Calculated properties

When Br substituting for Se in HgGa4As4Se (space group R3m) (1 in 4) is calculated with LDA (remark: doubtful: it includes the strain energy of another functional's geometry), the substitution energy is 0.00 eV.
We ran MACE-MPA-0 (machine-learned potential) on a neutral Br monovacancy (VBr) in Sr2TeBr2 (space group P-3m1, trigonal) (relative to the pure elements, supercell of 30 atoms) (remark: doubtful: it includes the strain energy of another functional's geometry) and found that its formation energy E_f is 3.61 eV.
When SrGaTaO5 (space group C2/c) is calculated with PBEsol, the formation energy is -2.78 eV per atom.
When NiCu3PtNb (space group R3m, rhombohedral) is calculated with r²SCAN (remark: doubtful: the average over energy may be far from the value at the Fermi level itself, and can even change the other way), the DOS within ~0.4 eV of EF is 0.480 states/eV per atom.
When a neutral Sr vacancy (site 2 of 2) in Sr4MoVO8 (space group Cmmm) (28-atom cell, from the pure elements) is calculated with r²SCAN, the formation energy E_f is 4.18 eV.
When the (001) surface of TiAs (space group P213) (10.0 Å film) is calculated with r²SCAN, the DOS within ~0.4 eV of EF is 0.589 states/eV per atom.
We ran HSE06 on a substitutional I impurity at the S site (IS) (site 1 of 4) in 8H-zinc(II) sulfide (site fraction 1/32) and found that its theoretical energy gap between occupied and unoccupied states is 0.000 eV.
We ran HISS on cubic dimagnesium germanide (110) (d_slab = 9.0 Å) and found that its VBM depth below vacuum is 4.14 eV.
When neutral Ar in an interstitial position (Ar_i) in Pb2GeBr6 (space group P-31m, trigonal) (relative to the pure elements, supercell of 27 atoms) is calculated with rVV10, the formation energy E_f is 0.97 eV.
When a substitutional Pt impurity at the Cu site (PtCu) (next to 2 Cu) in Cu3NiLa3 (space group P-1, triclinic) (site fraction 1/12) is calculated with PBEsol, the DOS within ~0.4 eV of EF is 0.761 states/eV per atom.
We ran r²SCAN on Al substituting for Cd (site 1 of 5) in Cd5HgS3Se3 (space group P3m1) (1 in 15) and found that its cell parameter a is 4.247 angstrom, its c-axis lattice parameter is 20.80 angstrom, its avg. dopant–NN distance (4 neighbors) is 2.345 angstrom and its per-atom volume change ΔV/V0 is -0.470 %.
When a neutral Ni-on-Pd antisite (NiPd) in Ni2PdS4 (space group I41/amd, tetragonal) (supercell of 28 atoms) is calculated with LDA, the DOS within ~0.4 eV of EF is 0.599 states/eV per atom.
We ran PBEsol on AlRu4Ti5 (110) (space group P4/mmm, tetragonal) (d_slab = 8.7 Å) and found that its work function is 4.61 eV.
When a neutral Ti monovacancy (VTi) in Al6CuTi (space group Cmmm, orthorhombic) (relative to the pure elements, supercell of 32 atoms) is calculated with r²SCAN+rVV10, the formation energy E_f is 2.65 eV.
We ran MACE-MPA-0 (machine-learned potential) on Sc2TaNbGe2 (space group P-4m2) (remark: without LO-TO splitting) and found that its top zone-centre optical mode is 221 cm^-1.
When NiPt3 (110) (space group Pmmm, orthorhombic) (d_slab = 4.4 Å) is calculated with PBEsol, the DOS within ~0.2 eV of EF is 1.883 states/eV per atom and the largest local spin magnetic moment μ_spin is 0.828 μ_B.